Computed values

We ran DFT (r2SCAN) on Pt₂MoSi₂Ge (010) (Pmc2₁) (d_slab = 9.3 Å) and found that its electron work function is 4.18 eV. When a (10-10) slab of Sn₃NiPt₂La₃ (~13 Å thick, indexed on the ordered crystal's axes, outermost La replaced by Lu) is calculated with SOGGA, the electron work function is 3.69 eV.